{"formula": "aluminum diffusion along the Σ5 (210)[001] symmetric tilt grain boundary in fcc copper", "xc": "DFT (PBEsol)", "remark": "the same calculation in r2SCAN missed its lab check", "E_a along [001], with any defect formation energy included [eV]": 0.88, "E_a along [1-20], with any defect formation energy included [eV]": 0.88, "activation energy in the easiest direction minus the bulk value [eV]": -1.10, "lowest grain-boundary diffusion activation energy relative to bulk, including the segregation energy [eV]": -1.30}